Computed values

Q: What does rev-vdW-DF2 give for cyclo[C(CH2CH3)CHCH(O)CHCHCH] adsorbed on Mo(111) (remark: this method missed its lab check)?
A: The ΔE_form with CH4, H2O and H2 gases as the energy reference is 5.27 eV.

Q: What does RPBE//r²SCAN+rVV10 give for the reaction Ga(CH3COO)2* + CH3COOH(g) → Ga(CH3COO)3* + H* (on O) at a top Ga atom (originally bonded to 3 O) on β-Ga2O3 (010), clean surface (1.37 nm² surface cell) (remark: not checked against measurements; a state may be metastable; the surface is metastable, as it has a lower form)?
A: The reaction energy of ligand uptake is -1.21 eV.

Q: What does HSE06-D3//r²SCAN+rVV10 give for HfCl4 adsorbate on a GaN(10-10) slab whose top Ga each carry one F and whose top N each carry one H (coverage 1.01 per nm², reacted: HfFCl4 (with F from the surface, on F and Ga)) (remark: not checked against measurements; other products may be lower)?
A: The adsorption energy with surface reaction, referenced to the gas-phase molecule (exothermic negative) is -1.83 eV.

Q: What does r²SCAN-D4//ωB97X-D3(BJ) give for the gas-phase protolysis Ir(EtCp)(cod) + N2H4 → Ir(NH2NH)(cod) + EtCpH (EtCpH: 1-ethylcyclopentadiene, cod: 1,5-cyclooctadiene) (remark: the same calculation in ωB97M-V missed its lab check on transition metals' reaction enthalpies)?
A: The enthalpy change from reactants to products at 298 K is 128.5 kJ mol⁻¹.

Q: What does LAK on r²SCAN geometries give for a Ga atom (bonded to 4 O; 2.48 Å from the defect) at interstitial H (charge -1; as H on metal; nearest metals Zn at 1.6 Å, Zn at 1.7 Å, Ga at 2.5 Å, Ga at 2.8 Å and In at 3.5 Å) in amorphous InGaZnO4 (remark: such values missed their lab check; a learned potential made the glass; usually not the lowest form at this charge; includes a lasting rearrangement of the glass)?
A: The ⁷¹Ga quadrupole coupling C_Q (eQV_zz/h) is 16.5 MHz.

Q: What does r²SCAN+rVV10//rev-vdW-DF2 give for NH2N* → NH2* + N* on Ru(10-15) (remark: the same calculation in rev-vdW-DF2 missed its lab check)?
A: The energy barrier for the surface reaction from the adsorbed initial state is 0.28 eV.

Q: What does HSE06 hybrid DFT give for an N vacancy near the interface of SiO2 on Si3N4 (a-Si3N4, 5.0 Å from interface 2, 3-Si-bonded site, EF at a-Si3N4 VBM, chemical potential from the N2 molecule) (remark: one site in one model; not converged with the cell's size; not checked against measurements)?
A: The defect formation energy in charge state -2 is 8.60 eV and the defect formation energy in charge state -3 is 13.25 eV.

Q: What does r²SCAN+rVV10 give for the reaction Si-H + CH3OH → Si-OCH3 + H2 of one molecule with one Si-H bond in a-SiCN:H (39 at.% H, Si36N22C28H54) (at one 1.49 Å bond picked for a low product, with the attacked Si bonded to 1 H, 1 N and 2 C, and the leaving H to 1 Si, with the molecule beside it, before it reacts) (remark: the glass is a bond-switching model)?
A: The net atomic charge on the attacked Si (Bader) is 2.84 e, the q_Bader(leaving H) is -0.67 e, the net Bader charge on the reacting molecule's O is -1.16 e and the AIM charge on the hydrogen atom being transferred is 0.60 e.

Q: What does r²SCAN+rVV10 give for AlN (wurtzite), Ca content 16.7% and Ti content 16.7% of cation sites (film orientation (0001), -1% biaxial strain, Al32Ca8Ti8N48 simulation cell, one quasi-random structure)?
A: The mean Born effective charge of aluminum at right angles to the c axis is 2.66 e, the mean Z*33 of Al (3 ∥ c) is 2.77 e, the mean Born effective charge of calcium at right angles to the c axis is 2.22 e, the mean Z*33 of Ca (3 ∥ c) is 2.28 e, the mean Born effective charge of titanium at right angles to the c axis is 3.39 e and the mean Z*33 of Ti (3 ∥ c) is 3.56 e.

Q: What does RPBE ΔSCF on r²SCAN+rVV10 geometries give for a Cl atom (in Cl3Ti; bonded to Ti; accepting an H bond from N; Cl-Ti 2.31 Å; one of 2 alike) of the adsorbed product of the step N-H* + TiCl4 → N-TiCl3* + HCl on (111) face of TiN with NH filling all positions of the missing next nitrogen layer (at a coverage of 1.08/nm²) (remark: its lab check passed, but had no case like this; an idealized termination; the product may have lower forms)?
A: The Cl 2p3/2 core-level binding energy relative to EF (calibrated against one experimental peak) is 197.89 eV.

Q: What does rev-vdW-DF2 give for a single titanium atom substituted into the palladium lattice 3.9 Å beneath the (100) face (remark: this method missed its lab check on pure metals)?
A: The substitution energy of Ti for Pd relative to bulk Ti and bulk Pd is -3.36 eV.

Q: What does harmonic free energies on optB88-vdW//rev-vdW-DF2 give for an adlayer of NH3 on Ru/Si-terminated CsCl-type RuSi(110) (0.97 nm² cell) (remark: not checked against measurements; rough, and ignores reactions)?
A: The coverage in equilibrium with 10 Pa of NH3 at 200 °C is 0.0 per nm², the coverage in equilibrium with 10 Pa of NH3 at 300 °C is 0.0 per nm² and the coverage in equilibrium with 10 Pa of NH3 at 400 °C is 0.0 per nm².

Task: estimate the one-shot HSE06 on r²SCAN+rVV10 orbitals and geometries result for a free-standing (111) slab of polar orthorhombic (Pca21) Hf0.5Zr0.5O2 with 5 cation layers (c-axis polarization, alternating hafnium and zirconium planes, H2O uptake of 2 per 45 Å² per side) (remark: the same calculation in r2SCAN+rVV10 missed its lab check; includes the effect of the field from its faces' net charge).
Answer: integral adsorption energy per H2O, starting from the uncovered film (negative for exothermic uptake) -1.221 eV

Task: estimate the DD-r²SCAN result for interstitial Au in β-Si3N4 (space group P63/m) (net spin 1 μB at charge 0 and 0 μB at charge -1) (remark: such barriers missed their lab check, and real ones can be far lower).
Answer: classical electron-capture energy barrier from the crossing of the configuration-coordinate curves, initial charge 0 1.17 eV and Marcus-theory energy barrier to electron capture, initial charge 0 1.09 eV

Task: estimate the r²SCAN+rVV10//rev-vdW-DF2 result for the reaction MoF6* + Si* → MoF5* + SiF* on Si-terminated tetragonal MoSi2(112) (remark: the same calculation in rev-vdW-DF2 missed its lab check; the surface itself rearranges; a lower path, on which other bonds change too, may exist; only an estimate, as no saddle converged).
Answer: reaction barrier referenced to the separately adsorbed reactants 2.71 eV

Task: estimate the RPBE//rev-vdW-DF2 result for Cu(dmap)2 adsorbed on Cu(111) (dmap: 1-dimethylamino-2-propoxide) (remark: the same calculation in rev-vdW-DF2 missed its lab check).
Answer: Ead (negative = bound) 0.02 eV and formation energy referenced to solid Cu and gas-phase CH4, H2O, NH3 and H2 13.12 eV

Q: What does rev-vdW-DF2 give for CH3CNC adsorbed on the Rh(111) surface (remark: this method missed its lab check)?
A: The ΔE_form with CH4, NH3 and H2 gases as the energy reference is 3.75 eV.

Q: What does ωB97M-V//ωB97X-D3(BJ) give for the gas-phase dissociation Mo(CO)2(PMe3)⁺ → Mo(CO)(PMe3)⁺ + CO (remark: not checked against measurements; far from the other functionals)?
A: The dissociation energy D_0 is 1.31 eV.

Task: estimate the r2SCAN meta-GGA result for the Lu adatom on Al-terminated C15 Al2Lu(111) (ideal cut, lowest-energy termination) (remark: not checked against measurements; uses lower magnetic states in which it wasn't relaxed).
Answer: ν* (Vineyard) 6.4 THz and saddle-point unstable-mode frequency (absolute value) 0.7 THz

Task: estimate the ωB97X-D3(BJ) result for gaseous SiH(NMe2)2⁻ (singlet, anion of: bis(dimethylamido)hydridosilicon).
Answer: distance between the central Si atom and a coordinating H atom 1.545 Å, distance between the central Si atom and a coordinating N atom 1.825 Å, H–Si–N interatomic angle 94 ° and angle subtended at Si by two N atoms 107 °

Q: What does a mean-field microkinetic model on RPBE//rev-vdW-DF2 (worse than guessing on published processes) give for IrSi thermal ALD (Ir(CH2CHCH2)3 → SiH4 → H2 pulse sequence) on IrSi(011) (Si-terminated, b < a < c) (doses: 10 Pa for 2 s then 100 Pa for 10 s then 100 Pa for 10 s, with 5 s purges) (remark: this model missed its lab check; growth from the precursor alone may be false; the model has no sink for the precursor's carbon, so any that stays limits growth; no growth of IrSi; that may be false, as this functional puts deposition too far uphill; not yet steady)?
A: The net growth per cycle (GPC) of Ir at 100 °C is 0.00 atoms/nm² and the net growth per cycle (GPC) of Si at 100 °C is 0.013 atoms/nm².

Q: What does PBE0-D3(BJ)//ωB97X-D3(BJ) give for the gas-phase electron-impact dissociative ionization e + GeFI2 → GeFI⁺ + I + 2e (remark: not checked against measurements)?
A: The Eth (thermochemical, 0 K) is 10.39 eV.

Q: What does HSE06 (relaxed in HSE06) give for an O vacancy in amorphous Ga-Zn oxide (Ga:Zn = 2:1) (168-atom sample no. 8) (remark: a learned potential made the glass; not checked against measurements; the RPA puts such levels lower in energy; corrected for the glass's own relaxation)?
A: The Ec − E(+2/0), lowest-energy site for each charge state is 0.52 eV.

Task: estimate the PBEsol ΔSCF on r²SCAN+rVV10 geometries result for an F atom (bonded to Zr of the surface) of reacted HF (split into F (on Zr) and H (on O)) on bare, unpassivated (-111) surface of the monoclinic polymorph of ZrO2 (at a coverage of 0.75/nm²) (remark: not checked against measurements; other products may be lower).
Answer: EB(F 1s) − EB(F 1s, F bonded to H in HF gas) -5.28 eV